aluminum (space group Fm-3m), complex of off-centre F_Al with one H interstitial, supercell of 108 sites, d(F–H) = 3.05 Å, no host neighbors in common, CN(F–Al) = 3, CN(H–Al) = 3 by r²SCAN (remark: not checked against measurements; may include binding to the vacancy beside F; the interaction reaches far, so further shells and periodic images may matter) => E_bind (> 0 attractive, < 0 repulsive) 0.435 eV
one Ir atom on free-standing monolayer 1H-MoS2 with one Mo vacancy by r2SCAN+rVV10 (remark: this method missed its lab check) => E_bind at the most favourable binding site, free-atom reference, positive when bound 10.73 eV, adsorption energy at the most stable site relative to bulk Ir, negative if more stable than the bulk -3.15 eV, relative energy of the deepest site (zero: adatom on pristine sheet) -7.53 eV
copper (space group Fm-3m), substitutional Mo-S pair (both on Cu sites), 108-site supercell, 3.92 Å apart, on lattice sites 3.57 Å apart, sharing no host neighbours by PBEsol on rescaled r2SCAN geometries (remark: the same calculation in r2SCAN missed its lab check on indium's pairs in Cu and Ag; the interaction reaches far, so further shells and periodic images may matter) => E_bind (> 0 attractive, < 0 repulsive) -0.146 eV
lone lithium atom on a free-standing one-layer h-BN membrane with a 21.8° pentagon/heptagon tilt grain boundary of the B-B bonded type by HSE06+rVV10 on r2SCAN+rVV10 geometries (remark: the same calculation in r2SCAN+rVV10 missed its lab check) => E_bind at the most favourable binding site, free-atom reference, positive when bound 0.80 eV, transition-state energy relative to the isolated atom, for passage through the sheet 1.79 eV, relative energy of the deepest site (zero: adatom on pristine sheet) -0.66 eV, energy at the through-sheet saddle point with respect to an adatom on the defect-free sheet 1.93 eV
one Ru atom on free-standing monolayer 1H-WS2 with two S vacancies, one in each face and as close as they can be by HSE06+rVV10 on r2SCAN+rVV10 geometries (remark: the same calculation in r2SCAN+rVV10 missed its lab check) => E_bind at the most favourable binding site, free-atom reference, positive when bound 4.49 eV, relative energy of the deepest site (zero: adatom on pristine sheet) -2.26 eV
Pt adatom on freestanding pristine h-BN monolayer, biaxially stretched by 6% by HSE06+rVV10 on r2SCAN+rVV10 geometries (remark: the same calculation in r2SCAN+rVV10 missed its lab check) => E_bind at the most favourable binding site, free-atom reference, positive when bound 2.00 eV, transition-state energy relative to the isolated atom, for passage through the sheet 1.53 eV
single Cr atom on freestanding pristine monolayer 1H-WS2 by rev-vdW-DF2 on r2SCAN+rVV10 geometries (remark: the same calculation in r2SCAN+rVV10 missed its lab check) => E_bind at the most favourable binding site, free-atom reference, positive when bound 1.08 eV, transition-state energy relative to the isolated atom, for passage through the sheet 1.69 eV
single Au atom on free-standing monolayer 1H-WSe2 with one Se of the top layer substituted by O by r2SCAN+rVV10 (remark: this method missed its lab check) => E_bind at the most favourable binding site, free-atom reference, positive when bound 0.94 eV, transition-state energy relative to the isolated atom, for passage through the sheet 3.15 eV, adsorption energy at the most stable site relative to bulk Au, negative if more stable than the bulk 2.87 eV, transition-state energy for passing through the sheet, relative to bulk Au 6.96 eV, relative energy of the deepest site (zero: adatom on pristine sheet) 0.01 eV, energy at the through-sheet saddle point with respect to an adatom on the defect-free sheet 4.10 eV
single lead adatom on suspended monolayer SnS2 (1T polytype) without defects by rev-vdW-DF2 on r2SCAN+rVV10 geometries (remark: the same calculation in r2SCAN+rVV10 missed its lab check; may not be converged) => E_bind at the most favourable binding site, free-atom reference, positive when bound 2.65 eV
one V atom on free-standing pristine monolayer 1T-PtSe2 by r2SCAN+rVV10 (remark: this method missed its lab check) => E_bind at the most favourable binding site, free-atom reference, positive when bound 4.31 eV, transition-state energy relative to the isolated atom, for passage through the sheet -2.67 eV, adsorption energy at the most stable site relative to bulk V, negative if more stable than the bulk 0.60 eV, transition-state energy for passing through the sheet, relative to bulk V 2.24 eV
lone Mo atom on free-standing graphene with a N–O alternately co-doped double vacancy (4 rim atoms substituted) by rev-vdW-DF2 on r2SCAN+rVV10 geometries (remark: the same calculation in r2SCAN+rVV10 missed its lab check; a lower state that displaces an atom of the sheet isn't counted) => E_bind at the most favourable binding site, free-atom reference, positive when bound 4.60 eV, relative energy of the deepest site (zero: adatom on pristine sheet) -4.24 eV
Ag adatom on freestanding O-doped divacancy graphene with 4 O atoms substituted at the vacancy edge by RPBE on r2SCAN+rVV10 geometries (remark: the same calculation in r2SCAN+rVV10 missed its lab check) => E_bind at the most favourable binding site, free-atom reference, positive when bound -0.31 eV, transition-state energy relative to the isolated atom, for passage through the sheet 2.58 eV, relative energy of the deepest site (zero: adatom on pristine sheet) 0.07 eV, energy at the through-sheet saddle point with respect to an adatom on the defect-free sheet 2.34 eV